Computed values

We ran at 1550 nm, r2SCAN carried to HSE06's gap by Miller's rule on silver tetracyanoborate (space group No. 215) and found that its NLO coefficient d at 1550 nm for parallel fundamental and second-harmonic polarizations in the optimum orientation is 4.35 pm/V, its d_powder(1550 nm) is 3.18 pm/V, its squared phase-matched non-linear coefficient over refractive index cubed at 1550 nm is 0.00 pm²/V² and its largest effective NLO coefficient among phase-matching directions at 1550 nm is 0.00 pm/V.